DFT results

LDA gives Mg₆ZnSn [P4/mmm] a mean density of states in a window of roughly ±0.2 eV centred on EF of 0.392 states/eV per atom.
PBEsol predicts that a two-dimensional crystal of ZnSnBr₆ (remark: doubtful) has a me* of 0.97 m_0.
Measurements on unstrained ZnO (P63mc) find a band gap of 3.2 eV (bulk). B3LYP gives B4 zinc oxide (+1.5% equibiaxial strain in (0001)) a computed min. direct gap of 2.891 eV.
MACE-MPA-0 (machine-learned potential) predicts that mercury(I) oxide (Hg₂O) [Pn3̄m] (1 GPa) has a cell volume per atom of 23.9 Å³/atom.